[r2SCAN] CoIr₃ (space group P-6m2): mean interband ε2 from 800 to 2500 nm = 77